Simulation summary

compound, space group, system, theory, remark, result, experiment
ordered BeSe0.25Te0.75, P-4m2, "S_Te center (site 1 of 2), sublattice concentration 1/24", r2SCAN+rVV10, -, calculated widest band gap in the vicinity of the Fermi level 2.243 eV; calculated electronic gap between occupied and empty levels 2.243 eV, -
TiSn2Pt2Se10, -, "V_Se[0] center (next to 1 Sn and 2 Ti) in a sheet, cell size N_atoms = 30", DFT-HSE06, -, calculated widest band gap in the vicinity of the Fermi level 0.594 eV; calculated electronic gap between occupied and empty levels 0.333 eV, -
CdHg2S3, I-4m2, -, r2SCANh, -, calculated widest band gap in the vicinity of the Fermi level 0.868 eV; calculated electronic gap between occupied and empty levels 0.868 eV, -
Ga5AlPSb5, P1, "Se_Sb center (site 5 of 5), sublattice concentration 1/10", DFT-HSE06, -, calculated widest band gap in the vicinity of the Fermi level 0.406 eV; calculated electronic gap between occupied and empty levels 0.000 eV, -
CoSi31, P1, mid pair, DFT-HSE06, doubtful, calculated widest band gap in the vicinity of the Fermi level 0.359 eV; calculated electronic gap between occupied and empty levels 0.359 eV, -
Mg2SnSiP4, I-4, -, GW (G0W0@r2SCAN), -, calculated widest band gap in the vicinity of the Fermi level 2.226 eV; calculated electronic gap between occupied and empty levels 2.226 eV, -
InAl2Sb3, Pm, "Sb_In[0] center (site 2 of 2), cell size N_atoms = 48", GW (G0W0@r2SCAN), doubtful, calculated widest band gap in the vicinity of the Fermi level 0.562 eV, -
AsP, -, two-dimensional crystal, DFT-HSE06, -, calculated widest band gap in the vicinity of the Fermi level 2.570 eV; calculated electronic gap between occupied and empty levels 2.570 eV, -
monoclinic indium germanate, -, "Re_Ge center, sublattice concentration 1/8", DFT-HSE06, "doubtful: the moment doesn't fit the electron count, so bands are partly filled on this k-mesh", calculated widest band gap in the vicinity of the Fermi level 2.890 eV; calculated electronic gap between occupied and empty levels 0.000 eV; total spin moment per cell 1.5 μ_B; highest spin moment of any atom 0.771 μ_B, undoped In2Ge2O7 (C2/m): band gap = 4.43 eV
ordered MgS0.25Se0.75, Pmn2_1, "P_S center, sublattice concentration 1/4", BEEF-vdW, -, calculated widest band gap in the vicinity of the Fermi level 2.089 eV; calculated electronic gap between occupied and empty levels 0.562 eV, -
Sr2ZrMnO6, Fm-3m, "F_O center, sublattice concentration 1/24", DFT-HSE06, not the ground state; doubtful, calculated widest band gap in the vicinity of the Fermi level 1.746 eV, -
Li6CoO4, P4_2/nmc, "N_O center, sublattice concentration 1/16", r2SCAN+rVV10, -, calculated widest band gap in the vicinity of the Fermi level 0.695 eV; calculated electronic gap between occupied and empty levels 0.695 eV, -
Mg3Zn4Se7, R3m, "As substituting for Se (site 7 of 7), 1 in 21", optB88-vdW, "doubtful: the moment doesn't fit the electron count, so bands are partly filled on this k-mesh", calculated widest band gap in the vicinity of the Fermi level 1.036 eV; calculated electronic gap between occupied and empty levels 0.000 eV, -
GaAl4P4As, I-4, "Sb_P center, sublattice concentration 1/16", r2SCAN+D3(BJ)-ATM+SOC, -, calculated widest band gap in the vicinity of the Fermi level 1.678 eV; calculated electronic gap between occupied and empty levels 1.678 eV, -
CsKIn2I4, P2/m, "V_I[0] center (next to 1 Cs, 3 In and 2 K), cell size N_atoms = 32", DFT-HSE06, -, calculated widest band gap in the vicinity of the Fermi level 1.661 eV; calculated electronic gap between occupied and empty levels 0.970 eV; total spin moment per cell 1 μ_B; highest spin moment of any atom 0.160 μ_B, -
RbLiZnO2, C2/m, "Au_Zn center, sublattice concentration 1/6", DFT-HSE06, doubtful, calculated widest band gap in the vicinity of the Fermi level 1.736 eV, -